Calculated properties

NbRe2Rh5 (Pmmn) by r2SCAN (remark: the crystal is unstable) → energy given off on taking up solid S 1.16 eV per S atom
CoB (Pnma, No. 62) by r2SCAN → energy given off on taking up solid S 0.71 eV per S atom, mass that the first step takes up as S 107.3 %
Rh$_{3}$Te$_{8}$ (P2$_{1}$2$_{1}$2, No. 18) by r2SCAN → energy given off on taking up solid S 0.17 eV per S atom
Nb$_{2}$RuRh$_{4}$Pt (I4/mmm, No. 139) by r2SCAN (remark: the crystal is unstable) → energy given off on taking up solid S 1.81 eV per S atom
NiP (Cmc21) by r2SCAN (remark: the crystal is unstable) → energy given off on taking up solid S 0.48 eV per S atom
Ni2ZrTe3 (P21/m) by r2SCAN+rVV10 (remark: the crystal is unstable) → energy given off on taking up solid S 1.65 eV per S atom
NiPdGe (P4/nmm, No. 129) by r2SCAN → energy given off on taking up solid S 0.58 eV per S atom, mass that the first step takes up as S 13.5 %
Ni$_{2}$P (P$\bar{6}$2m, No. 189) by r2SCAN (remark: the crystal is unstable) → energy given off on taking up solid S 0.51 eV per S atom
NbRh$_{2}$Pd (R$\bar{3}$m, No. 166) by r2SCAN (remark: the crystal is unstable) → energy given off on taking up solid S 1.55 eV per S atom
Rh$_{2}$NbAl (P4/mmm, No. 123) by r2SCAN → energy given off on taking up solid S 2.09 eV per S atom, mass that the first step takes up as S 4.4 %
Ni$_{5}$Pd$_{3}$ (P4/mmm, No. 123) by r2SCAN (remark: the crystal is unstable) → energy given off on taking up solid S 1.22 eV per S atom
1T-CoTe$_{2}$ by r2SCAN (remark: the crystal is unstable) → energy given off on taking up solid S 0.61 eV per S atom